Simulation summary

Ba4Sb2IBr [R-3m] by r2SCAN with spin-orbit coupling -> r²SCAN band gap including spin–orbit coupling 1.04 eV
RbScHfO4 [P21/m, No. 11] by r2SCAN with spin-orbit coupling -> r²SCAN band gap including spin–orbit coupling 4.78 eV
Zr2RuPtSb2 [I-42d, No. 122] by r2SCAN with spin-orbit coupling -> r²SCAN band gap including spin–orbit coupling 1.33 eV
SrBiO2Br [P21/m, No. 11] by r2SCAN with spin-orbit coupling -> r²SCAN band gap including spin–orbit coupling 3.54 eV
Cs2CaMgBi2 [Pccm, No. 49] by r2SCAN with spin-orbit coupling -> r²SCAN band gap including spin–orbit coupling 0.93 eV
NaTaN2 [R-3m, No. 166] by r2SCAN with spin-orbit coupling -> r²SCAN band gap including spin–orbit coupling 1.56 eV
irarsite (IrAsS) [P213, No. 198] by r2SCAN with spin-orbit coupling -> r²SCAN band gap including spin–orbit coupling 1.78 eV
Tl3AlF6 [I4/mmm] by r2SCAN with spin-orbit coupling -> r²SCAN band gap including spin–orbit coupling 3.06 eV